DFT results

Q: What does PET-OMat-S (machine-learned potential) give for tetragonal Co₂MgMn (No. 123)?
A: The C44 is 97.24 GPa, the Poisson's ratio νH in the Hill approximation is 0.255, the polycrystalline longitudinal sound velocity is 5.950 km s⁻¹, the polycrystalline transverse sound velocity is 3.413 km s⁻¹ and the Debye temperature from elastic wave velocities is 485.7 K.

Task: estimate the PET-OMat-S (machine-learned potential) result for trigonal Au₂MgYZn₂ (No. 164).
Answer: C44 26.65 GPa, Poisson's ratio νH in the Hill approximation 0.325, polycrystalline longitudinal sound velocity 3.609 km s⁻¹, polycrystalline transverse sound velocity 1.839 km s⁻¹ and Debye temperature from elastic wave velocities 228.6 K